At the r2SCAN+rVV10 level, PuBr3-type NdBr₃ shows a phonon MFP at 50% of cumulative κ_L at 300 K from the Boltzmann transport equation with r2SCAN of 12.4 nm, an average lattice thermal conductivity κ_L at 300 K without isotope scattering (Boltzmann transport equation, r2SCAN) of 2.07 W/(m·K), a four-phonon contribution to the total scattering rate of heat-carrying phonons at 300 K (BTE, r2SCAN) of 7 % and a κ_lat along the highest-conductivity axis (T = 300 K, r2SCAN+rVV10) of 3.1 W/(m·K).
According to HSE, BaPbZr2O6 (space group R3) has a calculated minimum direct band gap of 5.06 eV.
At the HSE level, K₃Cl₂F₅ (space group P3̄m1, no. 164) (remark: without LO-TO splitting) shows a top zone-centre optical mode of 602 cm^-1.
According to r2SCAN+rVV10, Sn₂SeBr₂ (space group Pmn2₁, no. 31) has a net magnetic moment μ of 0.00 μB per atom.
At the r2SCAN with independent particles and HSE06's gap level, Sb4O5Br2 (space group P21/c) shows a high-frequency dielectric constant ε_∞ in the independent-particle approximation of 4.84, a constringence of 14.7, a difference in optical absorption threshold between polarizations of 0.14 eV and an absorption coefficient at 589 nm of 0.00 per μm.
At the r²SCAN level, Li₈Ca₃MgF₁₆ (space group P4mm, no. 99) shows a calculated band gap of 7.14 eV.
According to r2SCAN+rVV10, Be2AlF7 (space group R-3) has a mean atomic volume of 12.2 A^3/atom.
According to HSE, In₂GeSiO₆ (space group P312, no. 149) has a net magnetic moment μ of 0.00 μB per atom.
According to r²SCAN, ThBi (space group Fm-3m) has a crystallographic density D_x of 10.71 g/cm3, a decomposition energy (negative if stable) of -3 meV atom⁻¹, a cohesive energy of 4.86 eV per atom and a total density of states (TDOS) at E_F of 0.82 per eV per atom.
At the AMSET (r2SCAN's bands fitted to HSE06's, with spin-orbit coupling) level, Cu₂PdWTe₄ (space group P4̄2m, no. 111) (temperature: 300, bands: hse06, carriers: electrons, doping: 19) shows an electron mobility at 300 K (AMSET) of 36 cm² V⁻¹ s⁻¹, an AMSET electron mobility along the second-best axis at 300 K of 42 cm² V⁻¹ s⁻¹, a ratio of POP to total scattering rate for electrons in the pristine crystal at T = 300 K of 67 %, an intrinsic electron–polar-phonon scattering rate at 300 K of 23.3 per ps, a μ_e (n = 10¹⁹ cm⁻³, 300 K, AMSET) of 25 cm² V⁻¹ s⁻¹ and an AMSET n-type conductivity at 300 K for n = 10¹⁹ cm⁻³ of 41 S/cm.
At the r²SCAN level, Li₂Mg₂S₃ (space group R3̄m, no. 166) shows a net magnetic moment μ of 0.00 μB per atom.
At the HSE level, Sn₃O₄ (space group P2₁/c, no. 14) shows a mean atomic volume of 16.9 A^3/atom.
According to HSE, RbF₃ (space group R3̄m, no. 166) has a calculated minimum direct band gap of 4.28 eV.
According to strained cells' stresses (r2SCAN+D4), PtI₂ (space group P2₁/c, no. 14) (temperature: 300, carriers: electrons, doping: 19) has a longitudinal modulus used as AMSET input of 28 GPa.
At the the Bethe-Salpeter equation (on r2SCAN's bands) level, vacancy-ordered double perovskite Cs₂TiBr₆ shows a BSE-calculated electron–hole binding energy of the lowest-lying spin-singlet exciton of 1.359 eV, an energy of the first bright exciton relative to the lowest singlet exciton of 375 meV, a total oscillator strength of the lowest bright exciton of 0.79 per nm³, a polarization-maximized oscillator strength of the lowest bright excitonic transition of 0.8 per nm³ and an E(S_1) − E(T_1) of 150.3 meV.
According to PBEsol, at 300 K with vibrations, PaHfMo₂ (space group Fm3̄m, no. 225) has a V(300 K) from PBEsol including phonons of 18.70 A^3/atom.
According to r2SCAN+rVV10, YOI (space group P4/nmm) has a crystallographic density D_x of 5.44 g/cm3, a decomposition energy (negative if stable) of -121 meV atom⁻¹ and a cohesive energy of 5.93 eV per atom.
At the r²SCAN level, TaVN₂ (space group P6̄, no. 174) shows a crystallographic density D_x of 10.32 g/cm3, a decomposition energy (negative if stable) of 80 meV atom⁻¹, a cohesive energy of 6.83 eV per atom and a total density of states (TDOS) at E_F of 0.13 per eV per atom.
At the r²SCAN level, cubic double perovskite Ba₂ZnWO₆ (temperature: 300) shows a LTC in the direction of easiest heat flow at 300 K from the phonon Boltzmann equation at the r2SCAN level of 4.55 W/(m·K), a κ_lat along the lowest-conductivity axis (T = 300 K, BTE, r²SCAN) of 4.55 W/(m·K), a max/min LTC anisotropy at 300 K (DFT-r2SCAN + BTE) of 1.00, an average lattice thermal conductivity κ_L at 300 K without isotope scattering (Boltzmann transport equation, r2SCAN) of 4.58 W/(m·K), a mean fractional phonon linewidth ⟨Γ/ω⟩ at T = 300 K from r²SCAN of 2.2 % and an off-diagonal fraction κ_OD/κ_L at 300 K (BTE, r2SCAN) of 7 %.
According to r2SCAN+rVV10, ordered Cs₀.₇₅K₀.₂₅I (space group Pm3̄m, no. 221) has a pressure coefficient of the mean refractive index of 42.32 10⁻³ per GPa, a highest AO figure of merit for longitudinal acoustic waves of 46.71 10⁻¹⁵ s³/kg and a maximum Brillouin figure of merit n⁷p²/(ρv) of 331.9 10⁻⁹ m² s/kg.
At the r2SCAN+rVV10 level, Hg2GeSe4 (space group I-4) shows a phonon MFP at 50% of cumulative κ_L at 300 K from the Boltzmann transport equation with r2SCAN of 64.5 nm, an average lattice thermal conductivity κ_L at 300 K without isotope scattering (Boltzmann transport equation, r2SCAN) of 1.11 W/(m·K), a four-phonon contribution to the total scattering rate of heat-carrying phonons at 300 K (BTE, r2SCAN) of 18 % and a LTC in the direction of easiest heat flow at 300 K from the phonon Boltzmann equation at the r2SCAN level of 1.19 W/(m·K).
At the r2SCAN, of the electrons alone, at long wavelengths level, Cs₂Rb₂MoO₅ (space group C2, no. 5) shows a refraction index of 1.756 and a birefringence of 0.134.
At the r²SCAN level, KAu(IO₃)₄ (space group C2, no. 5) shows a formation energy per atom of -0.46 eV per atom.
According to r²SCAN, Rb₂AsP₂ (space group Fmmm, no. 69) has a formation energy per atom of -0.55 eV per atom.